We ran DFT-r2SCAN on CrAu₇ (#225) and found that its energy of formation is 0.0 eV/atom.
We ran DFT-r2SCAN on SrCu₃Al₂ (#63) and found that its mean Bader charge (Sr) is 1.37 e, its mean Bader charge (Cu) is -1.29 e and its mean Bader charge (Al) is 1.25 e.
We ran r²SCAN shifted to the HSE06 gap + SOC on Rb₂Cr₂UO₁₀ (#2) and found that its refractive index at 589 nm (at 32° from b) is 1.88, its refractive index at 589 nm (at 40° from a) is 1.94 and its refractive index at 589 nm (at 3° from c) is 1.98.
We ran DFT-r2SCAN on KNa₃MoO₅ (#12) and found that its distance to the next valence band is 0.01 eV.